DFT results

formula & space group & theory & remark & bulk modulus K [GPa] & measured \\
\hline
Cs4SnGeI7Cl5 & P1 & PET-OMAD-S (machine-learned potential) & - & 9 & - \\
gray arsenic & R-3m, no. 166 & PET-OMAD-S+D3(BJ) (machine-learned potential) & - & 71 & bulk modulus 63.1 GPa (298 K) \\
B1 hafnium monocarbide & - & WC & - & 255 & bulk modulus 241 GPa (298 K) \\
AuGaAl & F-43m, no. 216 & PET-OMat-S (machine-learned potential) & - & 84 & - \\
Ag2Al5 & R-3m & EAM (force field) & - & 87 & - \\
ZrSnS4 & Imma, no. 74 & PET-OMAD-S (machine-learned potential) & - & 41 & - \\
MnFe2Ni9 & P4/mmm, no. 123 & PET-OMat-S (machine-learned potential) & - & 168 & - \\
ScNbInC & P63mc, no. 186 & PBE & - & 119 & - \\
FePtNi & P3m1 & PET-OMat-S (machine-learned potential) & - & 194 & - \\
Mn2Fe5Co & C2/m & MEAM (force field) & - & 177 & - \\
Bi2Sb2S3Te3 & Cm & PET-OMat-S+D3(BJ) (machine-learned potential) & - & 32 & - \\
GaAl2N3 & Cmc21, no. 36 & r2SCAN & - & 206 & - \\
Rb2B2SeS5 & P21, no. 4 & PET-MAD-S 1.6+D3(BJ) (machine-learned potential) & - & 22 & - \\
Cd2HfSnO6 & R3, no. 146 & MACE-MPA-0 (machine-learned potential) & - & 162 & - \\
Sn2CdZnO4 & P4/mmm, no. 123 & PBEsol & - & 125 & - \\
Cd4Se2STe & Pm, no. 6 & PBEsol & - & 52 & - \\
MgCdZn4O6 & R3, no. 146 & SevenNet-0 (machine-learned potential) & - & 122 & - \\
InAlGaAs3 & C2221, no. 20 & r2SCAN & - & 68 & - \\
Ge2Sb2Se5 & P-3m1, no. 164 & LDA & - & 52 & - \\
ordered Bi2Te0.5Se2.5 & R3m, no. 160 & PBE+D3(BJ) & - & 40 & - \\
BaSrZrTiO6 & F-43m, no. 216 & r2SCAN & - & 175 & - \\
Mg3AsSb & Pmm2, no. 25 & PBE & - & 40 & - \\
Cu3AgI4 & P-43m, no. 215 & MACE-MPA-0 (machine-learned potential) & - & 35 & - \\
Ti2N2S & Cmc21 & SevenNet-0 (machine-learned potential) & - & 20 & - \\
Pt2Cu2Te3S & I4/mmm, no. 139 & SevenNet-l3i5 (machine-learned potential) & - & 107 & - \\
FeAl2B6 & R-3m & SevenNet-0 (machine-learned potential) & - & 221 & - \\
Fe6CoPdNi2 & P4mm, no. 99 & MACE-MPA-0 (machine-learned potential) & doubtful: it relaxed to a cell whose proportions differ from the given one's by over 8% & 180 & - \\
ordered HgS0.5Se0.5 & P3m1, no. 156 & PBEsol+D3 & - & 61 & - \\
Cu2GaAlO4 & P-6m2 & PBE & - & 159 & - \\
InB5N6 & Cm, no. 8 & MACE-MPA-0 (machine-learned potential) & - & 180 & - \\
WHfS4 & Imma, no. 74 & PET-OMAD-S (machine-learned potential) & - & 60 & - \\
ordered In0.5Ga0.5N & C2/m, no. 12 & PET-OMat-S (machine-learned potential) & - & 173 & - \\